Sc2SnSiO7 (No. 8); GGA-PBEsol; polycrystalline shear wave velocity: 3.489 km/s; Debye temperature (elastic): 497.0 K
Ba2HgSOBr2 (No. 8); HISS+SOC; polycrystalline shear wave velocity: 1.518 km/s; Debye temperature (elastic): 160.4 K